Simulation summary

When CuAuBa₂ (space group Fm3̄m) is calculated with DFT-PBEsol, the theoretical electronic band gap is 0.00 eV.